[r2SCAN+rVV10] double perovskite Ba2O6UZn: ΔEf = -3.1 eV/atom
[DD-r2SCANH with spin-orbit coupling] CdAlSbS (R3m): calculated energy gap = 1.1 eV